r2SCAN on r2SCAN+rVV10 geometries predicts that a surface Mo atom (bonded to 10 Mo, and to 2 Cl of the adsorbate; 0.2 Å above the adsorbate-free surface's top heavy atom) beside the adsorbed product of the step WCl4* → WCl3* + Cl* (earlier: WCl5 dissociates at its bond to Cl) on clean Mo(110) (adsorption density 0.89 nm⁻²) (remark: the product may have lower forms) has a Bader charge on Mo in the ground state of 0.25 e and a Q_Bader of Mo (final state, incl. core-hole charge) of -0.18 e.